DFT results

Compound	Case	Method	Remark	Result
interstitial C defect in the near-interface region of a SiO2/4H-SiC(1-100) stack	0.2 Å into the 4H-SiC from interface 1, bonded to 1 C + 1 O at charge +2, bonded to 1 C + 1 O + 1 Si at charge -4, Fermi level at the VBM of 4H-SiC, against graphite	HSE	one site in one model; includes a wider rearrangement of the stack; not converged with the cell's size; an unsure charge correction; its depth differs with its charge; not checked against measurements	formation energy (charge -3) 8.46 eV; formation energy (charge -4) 11.85 eV
Ru(10-15) with adsorbed CH2CC	-	rev-vdW-DF2	this method missed its lab check	formation energy (against CH4(g) and H2(g)) 2.10 eV
an O vacancy near the interface of SiO2 on Si(001)	3.1 Å into the amorphous SiO2 from interface 2, at a site bonded to 2 Si, Fermi level at the VBM of Si, against O2 molecules	r²SCAN	one site in one model; probably a metastable form; not checked against measurements	formation energy (charge +1) 8.11 eV
TiI adsorbed on Al-terminated Al3Ti(110)	-	optB88-vdW//rev-vdW-DF2	the same calculation in rev-vdW-DF2 missed its lab check	formation energy (against Ti(s), HI(g) and H2(g)) -1.62 eV
Rh(211) with adsorbed Rh(CH2CHCH2)2(CH2CHCH)	-	r²SCAN+rVV10//rev-vdW-DF2	the same calculation in rev-vdW-DF2 missed its lab check; the slab's lower magnetic state isn't used	formation energy (against Rh(s), CH4(g) and H2(g)) 6.54 eV
SiH3 adsorbed on Si-terminated TaSi2(10-12)	-	r²SCAN+rVV10//rev-vdW-DF2	the same calculation in rev-vdW-DF2 missed its lab check	formation energy (against SiH4(g) and H2(g)) -0.98 eV
SiClF2 adspecies on the Si termination of tetragonal WSi2(112)	-	optB88-vdW//rev-vdW-DF2	the same calculation in rev-vdW-DF2 missed its lab check	formation energy (against HF(g), SiH4(g), HCl(g) and H2(g)) -4.44 eV
CH2CNHCH adsorbed on Co/Si-terminated CoSi(100)	-	r²SCAN+rVV10//rev-vdW-DF2	the same calculation in rev-vdW-DF2 missed its lab check; the slab's lower magnetic state isn't used	formation energy (against CH4(g), NH3(g) and H2(g)) 3.74 eV